DFT results

PBEsol predicts that O_i in bcc W at the asymmetric Σ75 GB (3 -4 0)/(2 -11 10), 52.2° (site ranked 83 of 117 from the most stable by a learned potential, 0.66 solute atoms per nm²) (remark: not checked against measurements) has a segregation energy from its most stable site in bulk W (negative if bound) of -0.88 eV.